{"compound": "clean TiN(100)", "system": "reaction RuCp2 → C10H9Ru* + H* (by C-H scission, on the surface's metal atoms; RuCp2 = bis(cyclopentadienyl)ruthenium) at a full inhibitor layer of butanethiol (bound by BuSH → C4H9S* + ½ H2; 5.6 per nm²), lateral cell area 1.78 nm², under 10 Pa of gas", "method": "transition-state theory on optB88-vdW//r²SCAN+rVV10", "remark": "not checked against measurements; from a constrained structure, not a true saddle; the final products' energy is unknown; the inhibitors move aside, over an unknown barrier; the reference layer relaxed to a lower form; with estimated vibrations", "log10 of the site-normalised net rate (s⁻¹) at 150 °C, parallel reactions not considered": -63.1, "log10 of the site-normalised net rate (s⁻¹) at 250 °C, parallel reactions not considered": -51.0, "log10 of the site-normalised net rate (s⁻¹) at 350 °C, parallel reactions not considered": -42.7}
{"compound": "methyl-terminated amorphous SiO₂ with residual OH (2.8 Si-CH₃ and 1.4 OH per nm²), a model of SiOCH", "system": "reaction O-H* + Ru(dmbd)(CO)3 → O-Ru(CO)3(dmbd·H)* (Ru(dmbd)(CO)3 = tricarbonyl(2,3-dimethylbutadiene)ruthenium), lateral cell area 1.45 nm², under 10 Pa of gas", "method": "transition-state theory on optB88-vdW//r²SCAN+rVV10", "remark": "r2SCAN+rVV10 missed its lab check on sticking probabilities; a lower path may exist; one patch of a glass that a learned potential made; the product can fall back, so it assumes a further step that takes 1 s; the slab may have a lower form", "log10 of the site-normalised net rate (s⁻¹) at 150 °C, parallel reactions not considered": -6.3, "log10 of the site-normalised net rate (s⁻¹) at 250 °C, parallel reactions not considered": -7.4, "log10 of the site-normalised net rate (s⁻¹) at 350 °C, parallel reactions not considered": -8.6, "log10 of the site-normalised net rate (s⁻¹) at 450 °C, parallel reactions not considered": -9.5}